First-principles data

According to GGA-PBEsol, chlorine atoms randomly occupying silicon lattice sites in nickel disilicide (NiSi2) (Fm-3m, #225) (Si-site fraction 4%, overall site fraction 2.9/100) (remark: many defects may have changed form on relaxing) has a typical nearest-neighbour Cl–Cl separation of 3.23 Å, a typical distance d(Cl–Ni) to the closest Ni atom of 2.24 Å, a typical distance d(Cl–Si) to the closest Si atom of 2.54 Å, a typical nearest-neighbour Ni–Ni separation of 3.73 Å, a typical distance d(Ni–Si) to the closest Si atom of 2.30 Å and a typical nearest-neighbour Si–Si separation of 2.64 Å.